Formula & Symmetry & Case & Theory & Remark & Result & experiment \\
\hline
monoclinic zirconia & - & tellurium-on-oxygen substitution, 3-coordinate O site, mean O–Zr bond length 2.09 Å, spin-only moments 1 μB (charge +1) and 0 μB (charge 0) & HSE & it has rearranged away from the named sites; one charge is never the lowest (negative U) & transition level above valence band (+1/0) 2.65 eV; transition level below conduction band (+1/0) 2.64 eV & - \\
substitutional Si on the W site in freestanding 2H-WSe2 monolayer & - & - & rev-vdW-DF2 & such values missed their lab check & transition level above valence band (+1/0) -0.04 eV; transition level below conduction band (+1/0) 1.63 eV; transition level relative to the vacuum level (+1/0) -5.35 eV; transition level above valence band (0/-1) 0.86 eV; transition level below conduction band (0/-1) 0.74 eV; transition level relative to the vacuum level (0/-1) -4.46 eV & - \\
β-Si3N4 & P63/m & Ga on Si's site, in its lowest form at each charge & DD-r2SCAN & not checked against measurements & transition level above valence band (0/-1) 1.20 eV; pressure coefficient of the transition level's height above the valence band (0/-1) -2 meV/GPa; pressure coefficient of the transition level's depth below the conduction band (0/-1) 16 meV/GPa & - \\
4H-silicon carbide & - & molybdenum-on-carbon substitution, lattice site of multiplicity 2 and Wyckoff letter b, bonded to 4 Si, bond lengths averaging 1.88 Å & DD-RSH-CAM & less sure for a partly filled d or f shell & transition level above valence band (0/-1) 3.12 eV; transition level below conduction band (0/-1) 0.22 eV & - \\
cubic gallium phosphide & - & arsenic-on-gallium substitution & HSE & - & transition level above valence band (+2/+1) 0.72 eV; transition level below conduction band (+2/+1) 1.54 eV; transition level above valence band (+1/0) 1.13 eV; transition level below conduction band (+1/0) 1.13 eV & - \\
monoclinic HfO2 & P21/c & F on O's site next to interstitial N, in its lowest form at each charge & DD-r2SCAN & the pair may not be bound; not checked against measurements & transition level above valence band (+2/0) 2.64 eV; pressure coefficient of the transition level's height above the valence band (+2/0) 14 meV/GPa; pressure coefficient of the transition level's depth below the conduction band (+2/0) -6 meV/GPa & - \\
Cu on Mo's site in free-standing monolayer 2H-MoTe2 & - & - & HSE & the defect holds the carrier little better than the perfect sheet does; such values missed their lab check & transition level above valence band (-1/-2) 1.57 eV; transition level below conduction band (-1/-2) 0.00 eV; transition level relative to the vacuum level (-1/-2) -3.64 eV & - \\
bromellite (beryllium oxide) & - & yttrium-on-beryllium substitution & r2SCAN with HSE06 band edges & an unsure finite-size correction; less sure for a partly filled d or f shell; the host's gap may be too narrow; the carriers probably lie mostly on the host's atoms; this method missed its lab check & transition level above valence band (-2/-3) 9.00 eV; transition level below conduction band (-2/-3) 0.56 eV & - \\
N on O's site in amorphous In-Zn oxide (In:Zn = 1:2) & - & mean over sites & HSE & a learned potential made the glass; not checked against measurements, and a related check on crystals missed & transition level above valence band (+1/-1) 1.58 eV & - \\
monoclinic gallium oxide & - & tin-on-gallium substitution, 4i site, CN = 6 (O), mean d = 2.00 Å & DD-RSH-CAM + a hydrogenic model with r2SCAN's band mass & the host's gap may be too wide; this method missed its lab check & transition level above valence band (+1/0) 5.71 eV; transition level below conduction band (+1/0) 0.03 eV & Ga2O3 (β, C2/m): defect level below the conduction band 10 meV (for Sn, donor, activation energy) \\
orthorhombic tantalum(V) nitride & - & copper-on-tantalum substitution, site 8f (6 × N, mean bond length 2.09 Å) & r2SCAN with HSE06 band edges & less sure for a partly filled d or f shell; a charge may not be stable; this method missed its lab check & transition level above valence band (-3/-4) 2.04 eV; transition level below conduction band (-3/-4) 0.23 eV & - \\
tetragonal rutile tin dioxide & - & arsenic-on-oxygen substitution & HSE & a lower state may be missing; the host's gap may be too narrow; not checked against measurements & transition level above valence band (+3/+1) 2.44 eV; transition level below conduction band (+3/+1) 0.42 eV; transition level above valence band (+1/0) 2.67 eV; transition level below conduction band (+1/0) 0.19 eV & - \\